Calculated properties

MgZnSn2Se3Te (space group Cm) by DFT-LDA -> E<sub>form</sub> -0.53 eV per atom
Ba<sub>2</sub>Ag (space group Amm2) by LAK (remark: doubtful: it includes the strain energy of another functional's geometry) -> E<sub>form</sub> -0.11 eV per atom
ZnAlSbS (space group R3m) by PET-OMAD-S (machine-learned potential) -> E<sub>form</sub> -0.41 eV per atom
Sr<sub>2</sub>Ni<sub>2</sub>In<sub>5</sub>Sn (space group C2) by MACE-MPA-0 (machine-learned potential) -> E<sub>form</sub> -0.34 eV per atom
V<sub>2</sub>Ag<sub>3</sub>Zn (space group P4/mmm) by DFT (PBEsol) (remark: not the ground state; doubtful) -> E<sub>form</sub> 0.27 eV per atom
LiCuIn<sub>2</sub>TeSe<sub>3</sub> (space group Cm) by HSE06 hybrid DFT -> E<sub>form</sub> -0.74 eV per atom
Cs<sub>2</sub>KRbAg<sub>2</sub>Sb<sub>2</sub> (space group Pm) by HSE06 hybrid DFT -> calculated energy gap 1.73 eV
Cs<sub>2</sub>Bi<sub>2</sub>O<sub>5</sub> (space group P1) by BEEF-vdW -> E<sub>form</sub> -1.31 eV per atom